DFT results

Crystal; System; Theory; Remark; Result
reaction MoH2Cp2* → MoH2(Cp)* + (Cp)* on Mo(110) precovered with 11.4 H per nm²; 1.75 nm² cell; harmonic transition-state theory on r2SCAN+rVV10//rev-vdW-DF2; "the same calculation in rev-vdW-DF2 missed its lab check on clean surfaces' barriers; may be too fast, as any rise to the separated fragments isn't counted"; common logarithm of the reaction probability per surface collision from the gas phase at 300 °C, layer blocking not included 0.0
reaction Rh(C2H4)2(Cp)* → Rh(cyclo[CCHCHCHCH])(C2H4)2* + H* on Rh(111) precovered with 5.1 H per nm²; 1.57 nm² cell; harmonic transition-state theory on r2SCAN+rVV10//rev-vdW-DF2; "the same calculation in rev-vdW-DF2 missed its lab check on clean surfaces' barriers; any barrier to entering the layer is left out; the slab's lower magnetic state isn't used; may be too fast, as any rise to the separated fragments isn't counted"; common logarithm of the reaction probability per surface collision from the gas phase at 300 °C, layer blocking not included 0.0
the reaction HCHO* → CH2* + O* on Ir(111) precovered with 13.6 F per nm²; 1.03 nm² cell; harmonic transition-state theory on rev-vdW-DF2; "this method missed its lab check on clean surfaces' barriers; the barrier may be too high, as the path starts above the reactants' lowest state; any barrier to entering the layer is left out"; common logarithm of the reaction probability per surface collision from the gas phase at 300 °C, layer blocking not included -3.0
cleavage of oxygen from surface-bound CO₂, with CO and O both staying adsorbed, on NbSi₂(101̄2) terminated by silicon; -; harmonic transition-state theory on RPBE//rev-vdW-DF2; -; log10 of the fraction of gas-phase collisions with the surface that lead to reaction at 300 °C -8.0
reaction Ru(C2H5)Cp(CO)2* → Ru(C2H5)Cp(CO)* + CO* on Ru(0001) precovered with 1.9 (Cp) per nm²; 1.59 nm² cell; harmonic transition-state theory on RPBE//rev-vdW-DF2; may be too fast, as any rise to the separated fragments isn't counted; common logarithm of the reaction probability per surface collision from the gas phase at 300 °C, layer blocking not included -8.3
reaction Cu(hfac)2* → Cu(CF3C(O)CC(CF3)O)(hfac)* + H* on Al-terminated θ-CuAl2(001) precovered with 3.8 CH3 per nm²; 1.83 nm² cell, hfac: hexafluoroacetylacetonate; harmonic transition-state theory on r2SCAN+rVV10//rev-vdW-DF2; "the same calculation in rev-vdW-DF2 missed its lab check on clean surfaces' barriers; the surface itself rearranges; the search may have missed a lower arrangement of the layer; may be too fast, as any rise to the separated fragments isn't counted"; common logarithm of the reaction probability per surface collision from the gas phase at 300 °C, layer blocking not included 0.0
decomposition of MoCl₅* to MoCl₄* + Cl* over silicon-terminated tetragonal MoSi₂(112) with preadsorbed molybdenum (19.4 atoms/nm²); 1.24 nm² cell; harmonic transition-state theory on r2SCAN+rVV10//rev-vdW-DF2; "the same calculation in rev-vdW-DF2 missed its lab check on clean surfaces' barriers; the saddle has no imaginary mode on a rigid slab; may be too fast, as any rise to the separated fragments isn't counted; further bonds break past the saddle"; log10 of the fraction of gas-phase collisions with the surface that lead to reaction at 300 °C 0.0
reaction HI* → H* + I* on Al/Ni-terminated NiAl(110) precovered with 10.7 O per nm²; 0.94 nm² cell; harmonic transition-state theory on RPBE//rev-vdW-DF2; "the surface itself rearranges; any barrier to entering the layer is left out; the saddle is mainly another motion than the bond's breaking"; common logarithm of the reaction probability per surface collision from the gas phase at 300 °C, layer blocking not included -4.4
reaction Ru(CO)4* → Ru(CO)3* + CO* on Al-terminated RuAl(100) precovered with 3.7 C2H5 per nm²; 1.07 nm² cell; harmonic transition-state theory on rev-vdW-DF2; "this method missed its lab check on clean surfaces' barriers; the layer rearranges into a higher form than its reference, and a lower one may exist; may be too fast, as any rise to the separated fragments isn't counted"; common logarithm of the reaction probability per surface collision from the gas phase at 300 °C, layer blocking not included 0.0